Computed values

1. C$_{32}$H$_{30}$O$_8$S$_2$ (#2), at 0.5 GPa: HSE06+D3(BJ) calculated minimum vertical band gap 1.209 eV, directionally averaged hole effective mass (harmonic mean) 5.590 m_0
2. TlC$_4$O$_2$F$_2$ (#2), -0.75% uniaxial strain along [010]: B3PW91 calculated minimum vertical band gap 4.389 eV